Crystal & Space group & Method & Remark & Formation energy referenced to the P-31m phases of PbAs$_2$O$_6$ and PbSb$_2$O$_6$ [meV per atom] \\
\hline
Pb2Sb3AsO12 & P312 & PBEsol & doubtful: the cell and its end members may not have kept one structure & 13.85 \\